Calculations on ordered Ga0.75Al0.25P0.75As0.25 in Cm, monoclinic (+3% biaxial strain in (010), no Poisson relaxation) with DFT-PBEsol yield an electron effective mass of 0.08 m_e.
Calculations on Ba3BPO3 in P63/mmc, hexagonal (biaxially strained by +2% in the (0001) plane) with DFT-PBEsol yield a lowest optical phonon at the zone centre (negative if imaginary) of 43.52 cm⁻¹, a mean electronic relative permittivity of 5.252 and a long-wavelength refractive index (mean over directions) of 2.292.
Calculations on Si2GeO6 in C222, orthorhombic (+1.6% [100] uniaxial strain) with HSE06@PBE yield a computed smallest direct gap of 6.468 eV.
With DFT (LDA), we obtain for TiZr2Al in Fm-3m (on the lattice of HfZr2Al) a computed band gap of 0.00 eV.